Computed values

Within r2SCAN+rVV10, SiH₄ on Cl-functionalized α-cristobalite SiO₂(101) (4.9 Cl per nm²) (0.61 intact molecules per nm²) is found to have a shortest nonbonded distance from adsorbate Si to surface Cl of 3.63 Å and a largest change in Si-H bond length on adsorption of 0.001 Å.
Within r2SCAN+rVV10, SiH4 adsorbed on β-Si3N4(0001) with 6.0 Cl and 6.0 NH per nm² (coverage 0.67 per nm², intact) is found to have a shortest nonbonded distance from adsorbate Si to surface Cl of 3.63 Å and a largest change in Si-H bond length on adsorption of 0.002 Å.